monoclinic HfO₂ (P2₁/c), Ti_Hf-V_O associate, charge -1, spin 1/2, on the O site with 3 Hf at a mean 2.08 Å, about C1 symmetry, nucleus: Hf with 6 O at 2.03 to 2.28 Å, 3.79 Å from the atom with the most spin
functional: r²SCAN on HSE06 geometries
remark: hardly checked against measurements for such a metal; the isotropic part lacks core polarization
isotropic component of the ¹⁷⁷Hf hyperfine tensor: -93.9 MHz
axial part (A∥ − A_iso)/2 of the ¹⁷⁷Hf hyperfine tensor: -3.76 MHz